Computed values

When C<sub>2</sub>H<sub>9</sub>N<sub>4</sub>Te<sub>4</sub>P in Cc, monoclinic (at 2.5 GPa) is calculated with rVV10, the directional harmonic mean hole mass ⟨1/m<sub>h</sub>*⟩⁻¹ is 0.686 m_e.
When FePSe in P2<sub>1</sub>/c, monoclinic (+1.5% uniaxial strain along [001], other dimensions held) is calculated with GAM (remark: doubtful: the gap is so narrow that the bands may be inverted), the directional harmonic mean hole mass ⟨1/m<sub>h</sub>*⟩⁻¹ is 0.924 m_e.